{"compound": "InAlNSb (11-20) surface", "space_group": "P3m1", "system": "3.9 Å thin film", "method": "DFT (r2SCAN)", "electron affinity χ [eV]": 3.47}
{"compound": "Bi3SbTe6", "space_group": "Cm", "method": "HSE06@PBE", "calculated minimum direct band gap [eV]": 0.665}
{"compound": "Bi4Sb2Te2S7", "system": "atomically thin sheet", "method": "vdW-DF-C09", "remark": "doubtful: it includes the strain energy of another functional's geometry", "E_form [eV per atom]": -0.28}
{"compound": "1T-TiSe2", "system": "atomically thin sheet, 4 monolayers", "method": "PBE+D3(BJ)", "WF [eV]": 5.34}
{"compound": "NbMn", "space_group": "Cmmm", "system": "(010) surface, 11.1 Å film", "method": "DFT-PBEsol", "WF [eV]": 4.53}
{"compound": "half-Heusler YNiBi (110) surface", "system": "9.0 Å thin film", "method": "DFT (r2SCAN)", "electron affinity χ [eV]": 3.44}
{"compound": "Si3C2Ge", "space_group": "Imm2", "system": "(100) surface, 6.4 Å film", "method": "DFT-PBEsol", "calculated VBM–CBM gap [eV]": 0.35}
{"compound": "zirconium telluride ZrTe2", "space_group": "P-3m1", "system": "atomically thin sheet, 4 monolayers", "method": "r2SCAN+D3(BJ)+SOC", "WF [eV]": 4.93}